Compound & Case & Method & Remark & Result \\
\hline
bare (0001) face of ruthenium & reaction RuO4 → RuO3* + O* at a full inhibitor layer of benzenethiol (bound by PhSH → C6H5* + S* + ½ H2; 1.9 per nm²), surface cell area 1.57 nm², p = 10 Pa & transition-state theory on r2SCAN+rVV10 & not checked against measurements; with estimated vibrations & log10 of the reaction probability per collision (250 °C) 0.0 \\
amorphous Si3N4 with 4.3 NH2 and 4.3 NH per nm² & reaction [C5H7O2]* + Mo(C6H6)2 → [C5H7O2]Mo(C6H6)* + C6H6 at a full inhibitor layer of acetylacetone (enol) (bound by Hacac + NH2* → C5H7O2* + NH3; 3.4 per nm²), 1.16 nm² cell, gas at 10 Pa & transition-state theory on rev-vdW-DF2//r2SCAN+rVV10 & not checked against measurements; a structure isn't fully relaxed; from a constrained structure, not a true saddle; its edge-sharing tetrahedra may be unusually reactive; one patch of a glass that a learned potential made; the slab has a lower form; the top may be a constrained point on the way into the layer; with estimated vibrations & log10 of the reaction probability per collision (250 °C) -15.7 \\
bare TiN(100) slab & reaction [C2H5O]* + Ru(PhEt)(Et-chd) → [C2H5O]Ru(PhEt)* + Et-chd (Ru(PhEt)(Et-chd) = (1-ethyl-1,4-cyclohexadiene)(ethylbenzene)ruthenium) at a full inhibitor layer of ethanol (bound by EtOH → C2H5O* + ½ H2; 6.7 per nm²), surface cell area 1.78 nm², p = 10 Pa & transition-state theory on rev-vdW-DF2//r2SCAN+rVV10 & not checked against measurements; from a constrained structure, not a true saddle; with estimated vibrations & log10 of the reaction probability per collision (250 °C) -59.9 \\
gas-phase abstraction Mo(PhEt)2 + H → Mo(cyclo[C(CH2CH2)CHCHCHCHCH])(PhEt) + H2 & PhEt: ethylbenzene & transition-state theory with Eckart tunneling on ωB97M-V//ωB97X-D3(BJ) & not checked against measurements & log10 of the reaction probability per collision (100 °C, high-pressure limit) -7.9; log10 of the reaction probability per collision (200 °C, high-pressure limit) -6.8; log10 of the reaction probability per collision (300 °C, high-pressure limit) -5.9; log10 of the reaction probability per collision (400 °C, high-pressure limit) -5.3 \\
gas-phase reaction Hf(CH3O)(MeCp)2(CH3) + cyclo[OSiH2OSiH2] → Hf(OSiH2OSiH2CH3)(CH3O)(MeCp)2 & second reactant: a molecular model of a siloxane ring of two Si; surface modeled: silica & transition-state theory with Eckart tunneling on ωB97M-V//ωB97X-D3(BJ) & not checked against measurements & log10 of the reaction probability per collision (100 °C, high-pressure limit) -9.9; log10 of the reaction probability per collision (200 °C, high-pressure limit) -9.2; log10 of the reaction probability per collision (300 °C, high-pressure limit) -8.7; log10 of the reaction probability per collision (400 °C, high-pressure limit) -8.3 \\
oxidative addition CuI(g) + SiH2Cl2(g) → Cu(SiH2Cl)ClI(g) & - & transition-state theory with Eckart tunneling on ωB97M-V//ωB97X-D3(BJ) & this method missed its lab check on rates; needs a change of spin, so may be far slower; may be far slower at low pressure; a path in another spin may be far faster & log10 of the reaction probability per collision (100 °C, triplet path, high-pressure limit) -34.3; log10 of the reaction probability per collision (200 °C, triplet path, high-pressure limit) -27.8; log10 of the reaction probability per collision (300 °C, triplet path, high-pressure limit) -23.5; log10 of the reaction probability per collision (400 °C, triplet path, high-pressure limit) -20.5 \\
gas-phase ligand exchange Si(CH3)3(N(CH3)2) + SiH2Cl2 → SiCl(CH3)3 + SiH2ClN(CH3)2 & - & transition-state theory with Eckart tunneling on ωB97M-V//ωB97X-D3(BJ) & not checked against measurements & log10 of the reaction probability per collision (100 °C, high-pressure limit) -18.6; log10 of the reaction probability per collision (200 °C, high-pressure limit) -16.3; log10 of the reaction probability per collision (300 °C, high-pressure limit) -14.7; log10 of the reaction probability per collision (400 °C, high-pressure limit) -13.6 \\
gas-phase protolysis Ni(CH2CHCH2)Cp + HI → Ni(CH2CHCH2)I + CpH & - & transition-state theory with Eckart tunneling on ωB97M-V//ωB97X-D3(BJ) & this method missed its lab check on rates & log10 of the reaction probability per collision (100 °C, high-pressure limit) -11.1; log10 of the reaction probability per collision (200 °C, high-pressure limit) -9.7; log10 of the reaction probability per collision (300 °C, high-pressure limit) -8.8; log10 of the reaction probability per collision (400 °C, high-pressure limit) -8.1 \\